Computed values

Crystal & Space group & Theory & Result \\
\hline
(111) Bi$_{2}$Au$_{5}$Sb$_{4}$ surface & C2/c, no. 15 & r2SCAN+D4 & surface formation energy 0.58 J m-2 \\
(01-11) Pd$_{2}$Ni surface & P-3m1, no. 164 & r2SCAN & vacuum work function 4.94 eV \\